{"compound": "La3MnPt8", "space_group": "R3m", "method": "r2SCAN", "nearest neighbours (Pt–Pt) [Å]": 2.70, "nearest neighbours (Mn–Pt) [Å]": 2.85, "nearest neighbours (La–Pt) [Å]": 3.07}